Calculated properties

Task: estimate the r²SCAN result for HfPdGe (space group P6₃mc).
Answer: volume 17.4 Å³/atom